Simulation summary

Sc$_{2}$MoO$_{6}$ (space group No. 136), (001) facet, d$_{slab}$ = 18.5 Å | HISS | calculated lowest direct band-gap energy E$_{dir}$ 3.696 eV
NbAs (space group No. 109), In-for-Nb substitution, on 1 of 18 sublattice sites | SevenNet-0+D3(BJ) (machine-learned potential) | ΔE$_{sub}$ 2.60 eV
orthorhombic perovskite LaMnO$_{3}$, neutral La vacancy, periodic cell with 40 atoms | optPBE-vdW | M$_{tot}$ per cell 29 μ_B | maximum local spin moment 3.322 μ_B
Sc5ZrIn4 (space group P4/mmm) | r²SCAN | volume 22.6 A^3/atom
TaRuCu$_{2}$Pt$_{2}$ (space group No. 44) | GGA-PBEsol | mean density of states in a window of roughly ±0.4 eV centred on E$_{F}$ 0.814 states/eV per atom
Mg$_{2}$Sn$_{2}$GeO$_{8}$ (space group No. 5) | r²SCAN | volume 11.7 A^3/atom
Ba$_{2}$AgAuAs$_{2}$ (space group No. 187), neutral Ba vacancy, periodic cell with 24 atoms | r²SCAN | mean density of states in a window of roughly ±0.4 eV centred on E$_{F}$ 0.331 states/eV per atom
FrNa$_{2}$AsS$_{4}$ (space group No. 121), (100) facet, d$_{slab}$ = 10.8 Å | GGA-PBEsol | VBM depth below vacuum 5.55 eV
InGa$_{2}$P$_{2}$Sb (space group No. 44), (010) facet, d$_{slab}$ = 4.1 Å | DFT-LDA | VBM depth below vacuum 4.46 eV
LiTlZnSe2 (space group C2/m), (010) surface, 4.1 Å film | HSE | electron affinity 2.30 eV
BeZn$_{4}$Te$_{5}$ (space group No. 8) | r2SCAN-L | strong-absorption onset (α = 10 μm⁻¹) 2.832 eV | optical reflectance for 589 nm light 28.59 % | refractive index at 589 nm 3.298 | imaginary part of the refractive index at 589 nm 0.021 | refractive index at 193 nm 1.426 | imaginary part of the refractive index at 193 nm 2.503
MgScCuZn (space group F-43m) | r²SCAN | lattice constant a 6.437 Å